DFT (r2SCAN) predicts that a neutral Mg vacancy (VMg) (14-fold site) in Mg4PdAg2Sn (R-3m) (periodic cell with 32 atoms) has a density of states N(E) averaged over approximately E_F ± 0.4 eV of 0.284 states/eV per atom.